With DFT-HSE06, we obtain for the neutral point defect $\mathrm{V_{Ti}}$ (site 1 of 2) in PdSi$_2$Ti$_2$ (C2/m) (30-atom cell, from the pure elements) (remark: doubtful: it includes the strain energy of another functional's geometry) a defect formation energy of 2.85 eV.
With DFT-PBEsol, we obtain for the neutral point defect $\mathrm{V_{P}}$ (site 3 of 5) in Al$_3$AsIn$_3$P$_5$ (Pmm2) (24-atom cell, from the pure elements) a defect formation energy of 3.80 eV.
With MACE-MPA-0 (machine-learned potential), we obtain for the neutral point defect $\mathrm{B_{i}}$ in BBaPRu$_2$ (I4mm) (25-atom cell, from the pure elements) a defect formation energy of 1.70 eV.
Calculations on the neutral point defect $\mathrm{Rh_{In}}$ in InRh$_2$Zr$_2$ (P4/mbm) (30-atom cell, from the pure elements) with PET-OMAD-S (machine-learned potential) yield a defect formation energy of 0.26 eV.